First-principles data

| formula | space group | functional | result |
|---|---|---|---|
| W$_2$CuLaO$_8$ | No. 2 | r2SCAN | calculated lowest direct bandgap including spin-orbit interaction 1.70 eV |
| Pd$_2$Mg$_9$Y | No. 141 | r2SCAN | free-carrier plasma energy without interband screening 3.61 eV; lowest of the three principal unscreened plasma energies 3.46 eV; energy of the lowest plasmon mode 11.01 eV; −ε$_1$/ε$_2$ at 633 nm 1.1; fraction of incident sunlight absorbed by an opaque specimen 27 %; luminous transmittance of a 10 nm thick film 32 % |
| Sn$_6$PTe$_3$S$_2$ | No. 12 | r2SCAN+rVV10 | tin 5s density of states at the Fermi energy per eV per tin atom 0.14; tin 5p density of states at the Fermi energy per eV per tin atom 0.13; phosphorus 3p density of states at the Fermi energy per eV per phosphorus atom 0.46; tellurium 5s density of states at the Fermi energy per eV per tellurium atom 0.016; tellurium 5p density of states at the Fermi energy per eV per tellurium atom 0.26; sulfur 3p density of states at the Fermi energy per eV per sulfur atom 0.21 |
| Ga$_4$Ru$_5$Mo | No. 123 | r2SCAN | optical reflectivity R at 450 nm 48 %; optical reflectivity R at 550 nm 51 %; optical reflectivity R at 633 nm 50 %; optical reflectivity R at 650 nm 49 % |
| AgCrTi | No. 129 | r2SCAN | L* 81; CIELAB red-green coordinate a* 0.00; b* value 3; CIELAB chroma 3 |
| Ga$_2$Zn$_2$Hf | No. 63 | r2SCAN | Hf-site V$_{zz}$ 1.66 ×10²¹ V/m²; EFG asymmetry parameter η at the Hf site 0.04; Hf quadrupolar coupling constant C$_Q$ (absolute value) 135 MHz; highest-frequency Hf NQR line 29.0 MHz |
| SnCrK$_2$Br$_6$ | No. 14 | r2SCAN+U+rVV10 | E$_f$ -1.32 eV atom⁻¹ |
| Zn$_4$Rh$_5$Co | No. 123 | r2SCAN + spin-orbit coupling | m$_L$(Co) with spins along the c direction 0.074 Bohr magnetons; orbital magnetic moment of cobalt with spins along the a axis 0.070 Bohr magnetons |
| C17H15NO2S | P-1 | r2SCAN+rVV10 | atomic volume 9.7 A^3/atom |
| Au$_5$As | No. 38 | r2SCAN | imaginary dielectric function ε$_2$ (interband only) at 0.5 eV 73; imaginary dielectric function ε$_2$ (interband only) at 0.75 eV 66; imaginary dielectric function ε$_2$ (interband only) at 1 eV 56; imaginary dielectric function ε$_2$ (interband only) at 1.25 eV 45; imaginary dielectric function ε$_2$ (interband only) at 1.5 eV 35; imaginary dielectric function ε$_2$ (interband only) at 2 eV 18 |
| NbTi$_5$C$_3$ | No. 12 | r2SCAN | E$_f$ -0.71 eV atom⁻¹ |
| Pd$_3$RhBa$_2$Ge$_4$ | No. 115 | r2SCAN | absorption cross section per unit volume of a small sphere in water from 400 to 700 nm 30 μm²/μm³; absorption cross section per unit volume of a small sphere in water from 700 to 1350 nm 5.3 μm²/μm³ |
| La2PdZn3Ga4 | P-4m2 | r2SCAN | plasma energy ħω_p 4.66 eV; root-mean-square Fermi velocity 6.45 ×10⁵ m/s; interconnect figure of merit ρλ 15.6 ×10⁻¹⁶ Ω m²; lowest Drude plasma frequency 4.21 eV; maximum plasma frequency 4.87 eV; ρλ along the most favorable axis 14.1 ×10⁻¹⁶ Ω m² |
| CuSc6S4 | Cmcm | r2SCAN | free-carrier plasma energy without interband screening 2.49 eV; lowest of the three principal unscreened plasma energies 1.87 eV; energy of the lowest plasmon mode 12.39 eV; −ε$_1$/ε$_2$ at 633 nm 0.53; fraction of incident sunlight absorbed by an opaque specimen 45 %; luminous transmittance of a 10 nm thick film 49 % |
| Cu$_{11}$Y$_3$Si$_4$ | No. 194 | r2SCAN | yttrium 4d density of states at the Fermi energy per eV per yttrium atom 0.64; copper 3d density of states at the Fermi energy per eV per copper atom 0.079; silicon 3p density of states at the Fermi energy per eV per silicon atom 0.30 |
| Y3Ni2Ge4 | C2/m | r2SCAN | mean interband ε″ (800–2500 nm) 28 |
| Ga$_3$NiSr$_2$Ge$_4$ | No. 115 | r2SCAN | Sr-site V$_{zz}$ -1.54 ×10²¹ V/m²; EFG asymmetry parameter η at the Sr site 0.57; Sr quadrupolar coupling constant C$_Q$ (absolute value) 11.4 MHz; highest-frequency Sr NQR line 1.84 MHz; Ni-site V$_{zz}$ -1.58 ×10²¹ V/m²; EFG asymmetry parameter η at the Ni site 0.00 |
| YTlP$_2$Se$_6$ | No. 4 | r2SCAN + spin-orbit coupling | magnitude of the valence-band spin splitting 20 meV; k-linear spin-splitting coefficient of the valence band 0.28 eV Å; magnitude of the conduction-band spin splitting 0.00 meV; spin-splitting parameter α of the conduction band 0.10 eV Å |
| NiNbB$_3$ | No. 63 | r2SCAN | plasma energy ħω_p 3.78 eV; root-mean-square Fermi velocity 3.12 ×10⁵ m/s; interconnect figure of merit ρλ 14.1 ×10⁻¹⁶ Ω m²; lowest Drude plasma frequency 3.35 eV; maximum plasma frequency 4.07 eV; ρλ along the most favorable axis 12.8 ×10⁻¹⁶ Ω m² |
| Zn$_4$Au$_8$La | No. 139 | r2SCAN | imaginary dielectric function ε$_2$ (interband only) at 0.5 eV 75; imaginary dielectric function ε$_2$ (interband only) at 0.75 eV 74; imaginary dielectric function ε$_2$ (interband only) at 1 eV 57; imaginary dielectric function ε$_2$ (interband only) at 1.25 eV 43; imaginary dielectric function ε$_2$ (interband only) at 1.5 eV 28; imaginary dielectric function ε$_2$ (interband only) at 2 eV 13 |
| Bi$_3$LuO$_6$ | No. 148 | HSE06 | calculated lowest direct bandgap 3.58 eV; calculated band gap including spin-orbit coupling 3.17 eV; calculated lowest direct bandgap including spin-orbit interaction 3.28 eV |
| Bi$_2$YO$_4$I | No. 123 | r2SCAN | O-site V$_{zz}$ 6.56 ×10²¹ V/m²; EFG asymmetry parameter η at the O site 0.81; O quadrupolar coupling constant C$_Q$ (absolute value) 4.06 MHz; highest-frequency O NQR line 1.11 MHz; I-site V$_{zz}$ 13.9 ×10²¹ V/m²; EFG asymmetry parameter η at the I site 0.00 |
| RbClF$_4$ | No. 140 | r2SCAN shifted to the HSE06 gap | refractive index n (λ → ∞) 1.59; high-frequency dielectric constant ε$_∞$ 2.52; optical constant n at 589 nm 1.61; birefringence in the long-wavelength limit 0.166; Δn(589 nm) 0.178; V-number 34 |
| GdCo2B2 | I4/mmm | r2SCAN | gadolinium 5d density of states at the Fermi energy per eV per gadolinium atom 0.45; gadolinium 4f density of states at the Fermi energy per eV per gadolinium atom 0.034; cobalt 3d density of states at the Fermi energy per eV per cobalt atom 0.39; boron 2p density of states at the Fermi energy per eV per boron atom 0.15 |